Calculated properties

DFT (r2SCAN) gives YThSi2 (Pmma, #51) a magnetization M of 0.0 Bohr magnetons per atom. hybrid DFT (HSE06) gives Mg2ZnO3 (Pnma, #62) a computed energy band gap of 4.5 eV.